Simulation summary

V4GaGe (space group P4/mmm), (101) surface, 11.7 Å film by PET-OMat-S (machine-learned potential) => surface energy 2.29 J/m2
BaScAgS2Se (space group Cmcm), (110) surface, 3.8 Å film by DFT-r2SCAN => surface energy 0.62 J/m2
IrCo (space group R-3m), (10-11) surface, 9.1 Å film by DFT-HSE06 (remark: doubtful: it includes the strain energy of another functional's geometry) => surface energy 2.33 J/m2
Zr2FeSi2 (space group #127), (100) slab, 6.1 Å slab by DFT (LDA) (remark: doubtful: it includes the strain energy of another functional's geometry) => surface energy 2.45 J/m2
GaB2As2Sb (space group #44), (100) slab, 3.5 Å slab by mBEEF (remark: doubtful: it includes the strain energy of another functional's geometry) => surface energy 0.55 J/m2
RuCo2PtAl4 (space group R-3m), (11-20) surface, 6.2 Å film by MACE-MPA-0 (machine-learned potential) => surface energy 1.78 J/m2
V4CuTe8 (space group #216), (001) slab, 16.1 Å slab by PET-OMat-S (machine-learned potential) => surface energy 0.30 J/m2
LiScPdSn (space group #216), (110) slab, 6.8 Å slab by PET-OMAD-S (machine-learned potential) => surface energy 1.19 J/m2